Fm-3m LaSe(100) on Pm-3m LaZn(100) / r2SCAN+rVV10 / work of separation: 1.42 J/m2 / shortest nearest-neighbour distance across the interface: 2.63 Å / contact potential: -1.68 eV
I4/mmm TaNi2(110) on Fd-3m Ge(111) / r2SCAN+rVV10 (remark: this method failed a lab check: work of separation) / work of separation: 2.89 J/m2
P63/mmc Zn(0001) on P21/m V2O5(001) / r2SCAN+rVV10 / shortest nearest-neighbour distance across the interface: 1.95 Å / potential step due to the interface dipole: -2.80 eV
largely disordered Al3Ir on amorphous HfO2 with 2 O/nm² between them / r2SCAN (remark: a learned potential made the glass) / Φm of the separated electrode: 4.422 eV / unrelaxed work of separation: 3.468 J/m2